Computed values

At the ωB97M-V//r2SCAN+rVV10 level, the etch step (*Si)2(*SiH)SiH + H2O(g) → (*Si)2(*SiH)Si(OH) + H2(g) (H2O replacing H) on dimer-reconstructed Si(100)-(2×1) surface with each dimer atom capped by one H (simulation cell with a 1.18 nm² cross-section parallel to the surface) (remark: not checked against measurements) shows an E_ads of the reactant prior to reaction (more negative = stronger binding) of -0.26 eV, an energy of reaction between the separated reactants and the separated products of -0.53 eV, an energy of reaction from the isolated reactants to the adsorbed products, without desorption of -0.62 eV and an E_des(product) of 0.09 eV.
At the DLPNO-CCSD(T)/CBS//B3LYP-D4 plus ωB97M-V/SMD solvation level, the aqueous cleavage of the Si-Si bond of SiH(SiH3)2-SiH3 (a cluster model of silicon) by NH3 (3 further explicit waters, etchant at 1 mol/L, an alternative to the lowest path found, direct path with no adduct) (remark: this method missed its lab check; rough, as a constrained structure stands in for a saddle) shows a Gibbs free energy barrier at 25 °C (largest rise from the reactants or any preceding minimum) of 174.8 kJ mol⁻¹.